[DFT (r2SCAN)] triclinic Pd₆Au₂O₉ (P-1, no. 2): net magnetic moment = 0.00 μB per atom
[DFT (r2SCAN)] monoclinic Li₃Mn₅Ni₅Ge₅ (C2, no. 5): net magnetic moment = 1.04 μB per atom